Computed values

With r2SCAN, we obtain for CuAgLa2O2Te2 in P-4m2, No. 115 a powder d of 0.53 pm/V, a largest d with pump and harmonic polarised alike of 0.72 pm/V and a Miller ratio of 0.002 pm/V.

With r2SCAN+rVV10, we obtain for PaOBr in P2/m, No. 10 a mean Bader charge (Pa) of 2.06 e, a mean Bader charge (O) of -1.40 e and a mean Bader charge (Br) of -0.67 e.

With r2SCAN+rVV10 with HSE06 band edges, we obtain for the Ama2 Sr2SnS4(100)/Fm-3m PbSe(110) heterojunction (remark: this method missed its lab check) a conduction offset (film less substrate) of 1.54 eV.

Calculations on Ir2NbMg in I4/mmm, No. 139 with r2SCAN yield a field gradient Vzz (Ir) of 8.00 ×10²¹ V/m², a field gradient's asymmetry (Ir) of 0.00, a quadrupole coupling size (Ir) of 158 MHz and a highest NQR line (Ir) of 78.9 MHz.

With r2SCAN, we obtain for Ba3RhC3N3 in P63/m, No. 176 (at 300 kelvin) a four phonon percent of heat carrying phonons scattering of 17 and a tunnelling percent of conductivity of 7.

Calculations on the 193Ir Mössbauer spectrum of Ga4Ir2RhLa in R-3m, No. 166 with r2SCAN yield a quadrupole splitting (Ir) of 0.02 mm/s.

With r2SCAN, we obtain for KMnO2 in P21/m a Curie Weiss temperature of -354 K.

Calculations on the 193Ir Mössbauer spectrum of IrRb3O6 in P4/mnc, No. 128 with r2SCAN yield a quadrupole splitting (Ir) of 0.68 mm/s, a field gradient Vzz (Ir) of 4.40 ×10²¹ V/m² and a field gradient's asymmetry (Ir) of 0.00.

Calculations on Ba_i in GaBaF5 in P212121, No. 19 (in the growth regime where the defect forms most readily) with r2SCAN with HSE06 band edges (remark: further charges may be stable) yield a formation energy with Fermi level at valence band top (charge +1) of 1.28 eV.

Calculations on CuIn2PSe2 in I-4m2 with r2SCAN+rVV10 yield a rms displacement along one axis at 0 K (Cu) of 0.055 Å, a rms displacement along one axis at 0 K (In) of 0.042 Å, a rms displacement along one axis at 0 K (P) of 0.051 Å and a rms displacement along one axis at 0 K (Se) of 0.044 Å.

Calculations on La on Ba's site in BaW2TeO9 in P21 (in the growth that favours it most) with r2SCAN with HSE06 band edges (remark: further charges may be stable) yield a formation energy with Fermi level in mid gap of 0.35 eV.

With HSE06 + spin-orbit coupling, we obtain for holes in Sn2Sb2Te4S in P-3m1, No. 164 a Seebeck coefficient at 600 K (doping 1e+21 per cm³) of 71 μV/K.

With HSE06 + spin-orbit coupling, we obtain for Zr3Ba4S10 in I4/mmm, No. 139 a undoped conductivity over relaxation time (c, 600 K) of 6.5e-06 ×10¹⁸ per Ω m s and a undoped conductivity over relaxation time (c, 900 K) of 0.00033 ×10¹⁸ per Ω m s.

With HSE06, we obtain for Ag_i in a-Zr16.67Si16.67O66.67 (mean value for the sites sampled) (remark: this method missed its lab check; a learned potential made the glass; only 2 of 6 sites gave a value) a vertical level above valence band (charge +3 to +2) of 3.37 eV and a vertical level below conduction band (charge +3 to +2) of 2.25 eV.

With r2SCAN, we obtain for Ta7BiO19 in P-6c2, No. 188 (at 300 kelvin) a four phonon percent of heat carrying phonons scattering of 19 and a tunnelling percent of conductivity of 46.

With r2SCAN, we obtain for NaCu3F8 in C2/m a volume of 11.6 Å³ per atom.